DFT results

According to DFT-r2SCAN, In2RuLa in Cmcm, orthorhombic has a Fermi-level DOS projected onto La 5d orbitals (per eV per La atom) of 0.31, a Fermi-level DOS projected onto La 4f orbitals (per eV per La atom) of 0.063, a Fermi-level DOS projected onto Ru 4d orbitals (per eV per Ru atom) of 0.57, a Fermi-level DOS projected onto In 5s orbitals (per eV per In atom) of 0.037 and a Fermi-level DOS projected onto In 5p orbitals (per eV per In atom) of 0.25. According to DFT-r2SCAN, SnZn3Rh4 in P4/mmm, tetragonal has a Fermi-level DOS projected onto Rh 4d orbitals (per eV per Rh atom) of 0.46, a Fermi-level DOS projected onto Zn 3d orbitals (per eV per Zn atom) of 0.012, a Fermi-level DOS projected onto Sn 5s orbitals (per eV per Sn atom) of 0.031 and a Fermi-level DOS projected onto Sn 5p orbitals (per eV per Sn atom) of 0.14. According to DFT-r2SCAN, Mn3VTa2 in P6_3/mmc, hexagonal has a Fermi-level DOS projected onto Ta 5d orbitals (per eV per Ta atom) of 0.79, a Fermi-level DOS projected onto V 3d orbitals (per eV per V atom) of 0.75 and a Fermi-level DOS projected onto Mn 3d orbitals (per eV per Mn atom) of 0.68. At the DFT-r2SCAN level, La2Cu5Ga in Cmcm shows a Fermi-level DOS projected onto La 5d orbitals (per eV per La atom) of 1.04, a Fermi-level DOS projected onto La 4f orbitals (per eV per La atom) of 0.11, a Fermi-level DOS projected onto Cu 3d orbitals (per eV per Cu atom) of 0.11, a Fermi-level DOS projected onto Ga 4s orbitals (per eV per Ga atom) of 0.058 and a Fermi-level DOS projected onto Ga 4p orbitals (per eV per Ga atom) of 1.28. At the DFT-r2SCAN level, PdY2Ca in P4/mmm, tetragonal shows a Fermi-level DOS projected onto Ca 3d orbitals (per eV per Ca atom) of 0.56, a Fermi-level DOS projected onto Y 4d orbitals (per eV per Y atom) of 0.97 and a Fermi-level DOS projected onto Pd 4d orbitals (per eV per Pd atom) of 0.21. At the DFT-r2SCAN level, Ga5Ir2Sr in Immm, orthorhombic shows a Fermi-level DOS projected onto Sr 4d orbitals (per eV per Sr atom) of 0.29, a Fermi-level DOS projected onto Ir 5d orbitals (per eV per Ir atom) of 0.51, a Fermi-level DOS projected onto Ga 4s orbitals (per eV per Ga atom) of 0.039 and a Fermi-level DOS projected onto Ga 4p orbitals (per eV per Ga atom) of 0.32. According to DFT-r2SCAN, CaCu2In3 in P6/mmm has a Fermi-level DOS projected onto Ca 3d orbitals (per eV per Ca atom) of 0.29, a Fermi-level DOS projected onto Cu 3d orbitals (per eV per Cu atom) of 0.072, a Fermi-level DOS projected onto In 5s orbitals (per eV per In atom) of 0.057 and a Fermi-level DOS projected onto In 5p orbitals (per eV per In atom) of 0.29. According to DFT-r2SCAN, PbZn5La2 in Cmcm, orthorhombic has a Fermi-level DOS projected onto La 5d orbitals (per eV per La atom) of 0.92, a Fermi-level DOS projected onto La 4f orbitals (per eV per La atom) of 0.092, a Fermi-level DOS projected onto Zn 3d orbitals (per eV per Zn atom) of 0.008, a Fermi-level DOS projected onto Pb 6s orbitals (per eV per Pb atom) of 0.008 and a Fermi-level DOS projected onto Pb 6p orbitals (per eV per Pb atom) of 0.24. At the DFT-r2SCAN level, TiTa3Mo2 in P4/mmm shows a Fermi-level DOS projected onto Ti 3d orbitals (per eV per Ti atom) of 1.53, a Fermi-level DOS projected onto Ta 5d orbitals (per eV per Ta atom) of 0.74 and a Fermi-level DOS projected onto Mo 4d orbitals (per eV per Mo atom) of 0.73. According to r2SCAN+rVV10, Sn4AuSb2 in C2/m, monoclinic has a Fermi-level DOS projected onto Au 5d orbitals (per eV per Au atom) of 0.092, a Fermi-level DOS projected onto Sn 5s orbitals (per eV per Sn atom) of 0.068, a Fermi-level DOS projected onto Sn 5p orbitals (per eV per Sn atom) of 0.36, a Fermi-level DOS projected onto Sb 5s orbitals (per eV per Sb atom) of 0.039 and a Fermi-level DOS projected onto Sb 5p orbitals (per eV per Sb atom) of 0.18. According to DFT-r2SCAN, La3RhPd in P-1 has a Fermi-level DOS projected onto La 5d orbitals (per eV per La atom) of 1.01, a Fermi-level DOS projected onto La 4f orbitals (per eV per La atom) of 0.088, a Fermi-level DOS projected onto Rh 4d orbitals (per eV per Rh atom) of 0.20 and a Fermi-level DOS projected onto Pd 4d orbitals (per eV per Pd atom) of 0.12. At the DFT-r2SCAN level, In4PdNiSr2 in Amm2, orthorhombic shows a Fermi-level DOS projected onto Sr 4d orbitals (per eV per Sr atom) of 0.32, a Fermi-level DOS projected onto Ni 3d orbitals (per eV per Ni atom) of 0.45, a Fermi-level DOS projected onto Pd 4d orbitals (per eV per Pd atom) of 0.15, a Fermi-level DOS projected onto In 5s orbitals (per eV per In atom) of 0.050 and a Fermi-level DOS projected onto In 5p orbitals (per eV per In atom) of 0.39. At the DFT-r2SCAN level, Mg3ZrCu4 in R-3m shows a Fermi-level DOS projected onto Zr 4d orbitals (per eV per Zr atom) of 1.11 and a Fermi-level DOS projected onto Cu 3d orbitals (per eV per Cu atom) of 0.082. According to DFT-r2SCAN, RhTiHf in P4/mmm, tetragonal has a Fermi-level DOS projected onto Hf 5d orbitals (per eV per Hf atom) of 0.47, a Fermi-level DOS projected onto Ti 3d orbitals (per eV per Ti atom) of 0.57 and a Fermi-level DOS projected onto Rh 4d orbitals (per eV per Rh atom) of 0.46. According to DFT-r2SCAN, CrCuKSe3 in P2_1/m, monoclinic has a Fermi-level DOS projected onto Cu 3d orbitals (per eV per Cu atom) of 0.33, a Fermi-level DOS projected onto Cr 3d orbitals (per eV per Cr atom) of 0.19 and a Fermi-level DOS projected onto Se 4p orbitals (per eV per Se atom) of 0.35. According to DFT-r2SCAN, AuPd5Ti6 in Cmmm, orthorhombic has a Fermi-level DOS projected onto Ti 3d orbitals (per eV per Ti atom) of 1.13, a Fermi-level DOS projected onto Pd 4d orbitals (per eV per Pd atom) of 0.28 and a Fermi-level DOS projected onto Au 5d orbitals (per eV per Au atom) of 0.16.